Simulation summary

| crystal | space group | system | theory | remark | result |
|---|---|---|---|---|---|
| Hf2Ta2CN3 | P-3m1, No. 164 | Nb_Ta center, 1 of 8 replaced | HSE06 hybrid DFT | - | ΔE_sub -0.05 eV |
| intermetallic ZrPdSn | P63/mmc, No. 194 | neutral Vac_Sn center, vs. pure elements, 36 atoms/cell | r2SCAN meta-GGA | - | defect formation enthalpy ΔHf 1.99 eV |
| A15 V3Sn | - | Mo_V center, 1 of 24 replaced | vdW-DF-cx | doubtful: it includes the strain energy of another functional's geometry | ΔE_sub -0.06 eV |
| intermetallic Ca4Ir | Pm-3m, No. 221 | Co_Ir center, 1 of 8 replaced | r2SCAN meta-GGA | - | ΔE_sub 2.11 eV |